First-principles data

UCo₂ (space group Fd3̄m, no. 227) by MACE-MPA-0 (machine-learned potential) (remark: without LO-TO splitting) -> highest zone-center phonon frequency 302 cm⁻¹